DFT results

* fluorinated wurtzite ZnO(10-10), with 11.9 F per nm², surface Zn atom (bonded to 2 O and 2 F, and to O of the adsorbate; 2.6 Å below the adsorbate-free surface's top heavy atom) beside reacted acetylacetone (enol) (split into C5H7O2 (on Zn) and H (on O)), coverage 0.75 per nm²: r2SCAN ΔSCF on r2SCAN+rVV10 geometries (remark: its lab check passed, but had no case like this; the surface is metastable, as it has a lower form; other products may be lower) binding energy offset of the zinc 2p3/2 photoemission peak from the substrate's own peak 0.67 eV, initial-state component of the Zn 2p3/2 binding energy shift with respect to the substrate line 0.13 eV, Zn 2p3/2 XPS shift due to final-state effects, measured from the substrate's own peak 0.54 eV